DFT results

Q: What does r²SCAN+SOC give for rhombohedral Tl6TeO6 (space group R-3)?
A: The valence-band spin-splitting energy is 0.00 meV, the VB spin-splitting coefficient α is 0.00 eV Å, the conduction-band spin splitting Δ_c is 0.00 meV and the conduction-band spin-splitting coefficient α is 0.00 eV Å.

Task: estimate the r2SCAN meta-GGA result for rhombohedral Ba3Mg7Zn2 (space group R-3m).
Answer: real part of the relative permittivity at 633 nm -9.4 and Im(ε) at 633 nm 13